Calculations on cubic PdCu₄Ga (F4̄3m) with DFT (r2SCAN) yield a density of 9.284 g/cm³, a mean distance to the nearest neighbour of 2.524 Å, a lattice constant a of 6.752 Å and a mean distance from the Ga site to its 16 nearest neighbours of 2.830 Å.
With DFT (r2SCAN), we obtain for trigonal Sn₃In₂Se₆ (P3̄1m) a density of 5.793 g/cm³, a mean distance to the nearest neighbour of 2.865 Å, a lattice constant a of 6.999 Å, a lattice constant c of 7.158 Å and a mean distance from the In site to its 6 nearest neighbours of 2.825 Å.
Calculations on cubic Mn₆FeInO₂ (Fm3̄m) ((001) in-plane biaxial strain of -2.4%) with DFT (r2SCAN) yield a density of 6.602 g/cm³, a mean distance to the nearest neighbour of 2.184 Å, a shortest distance from In to its first shell of neighbours of 2.829 Å, a longest distance from In to its first shell of neighbours of 2.894 Å and a strain normal to the (001) plane of 2.022 %.
With rVV10, we obtain for rhombohedral C₃H₁₂AlN (R3m) a density of 0.946 g/cm³, a mean distance to the nearest neighbour of 1.241 Å, a lattice constant a of 9.101 Å, a lattice constant c of 6.540 Å and a mean distance from the Al site to its 3 nearest neighbours of 1.607 Å.
Measurements on unstrained ZnGa2O4 (Fd-3m) find a density of 6.1544 g/cm³. Calculations on spinel zinc gallium oxide ((001) in-plane biaxial strain of +1%) with hybrid DFT (HSE06) yield a density of 6.079 g/cm³, a mean distance to the nearest neighbour of 1.984 Å, a shortest distance from Zn to its first shell of neighbours of 1.989 Å, a longest distance from Zn to its first shell of neighbours of 1.989 Å and a strain normal to the (001) plane of -1.130 %.
With DFT-PBEsol, we obtain for monoclinic Ag₂CdCl₄ (C2/m) a density of 4.721 g/cm³, a mean distance to the nearest neighbour of 2.490 Å, a lattice constant a of 12.08 Å, a lattice constant b of 3.982 Å, a lattice constant c of 7.110 Å and a β of the conventional cell of 104.8 °.
Calculations on orthorhombic Sb₅Ga₃As₈ (Pmm2) with DFT (r2SCAN) yield a density of 5.295 g/cm³, a mean distance to the nearest neighbour of 2.564 Å, a lattice constant a of 4.019 Å, a lattice constant b of 8.219 Å, a lattice constant c of 13.45 Å and a mean distance from the Sb site to its 4 nearest neighbours of 2.802 Å.
With DFT (r2SCAN), we obtain for tetragonal Sr₂PdAg (P4/mmm) a density of 5.852 g/cm³, a mean distance to the nearest neighbour of 3.267 Å, a lattice constant a of 3.803 Å, a lattice constant c of 7.641 Å and a shortest distance from Pd to another atom of 3.234 Å.
Calculations on tetragonal ZrAlMoN₃ (I4mm) with DFT (r2SCAN) yield a density of 6.910 g/cm³, a mean distance to the nearest neighbour of 2.064 Å, a lattice constant a of 3.061 Å, a lattice constant c of 13.14 Å and a mean distance from the Al site to its 6 nearest neighbours of 2.096 Å.
With DFT-PBEsol, we obtain for hexagonal RuCo₃ (P6̄m2) a density of 10.31 g/cm³, a mean distance to the nearest neighbour of 2.447 Å, a lattice constant a of 2.551 Å, a lattice constant c of 7.944 Å and a mean distance from the Ru site to its 12 nearest neighbours of 2.537 Å.
Calculations on Mn2CrIr2CuGa2 (P-4m2) with DFT-PBEsol (remark: doubtful) yield a density of 11.87 g/cm³, a mean distance to the nearest neighbour of 2.554 Å, a lattice constant a of 4.169 Å, a lattice constant c of 6.032 Å and a mean distance from the Mn site to its 8 nearest neighbours of 2.573 Å.
Calculations on rhombohedral SnPd₃Te₆ (R3m) with DFT-PBEsol yield a density of 8.227 g/cm³, a mean distance to the nearest neighbour of 2.729 Å, a lattice constant a of 4.044 Å, a lattice constant c of 51.46 Å and a mean distance from the Sn site to its 6 nearest neighbours of 2.904 Å.